According to DFT (PBEsol), F_i at the Σ5(210)[001] STGB in L1_2 Al3Sc (0.89 solutes per nm² of boundary) (remark: not checked against measurements) has a minimum E_seg with respect to an equivalent bulk Al3Sc site (negative if bound) of -1.13 eV.